First-principles data

We ran r²SCAN on Gaᵢ in InIr₂O₆ (P2₁/m) and found that its ΔV_rel(Ga_i) is 16.3 Å3 and its M_tot(host cell + one Ga atom) − M_tot(host cell) is 1.01 μB.
We ran r²SCAN on Gaᵢ in Hf₃C₂N (P-3m1) (remark: with one N atom pushed out of its site) and found that its ΔV_rel(Ga_i) is 23.5 Å3.
We ran r²SCAN on interstitial Ga in Ni8Pd3As4 (Fm-3m) and found that its ΔV_rel(Ga_i) is 24.4 Å3 and its M_tot(host cell + one Ga atom) − M_tot(host cell) is 0.00 μB.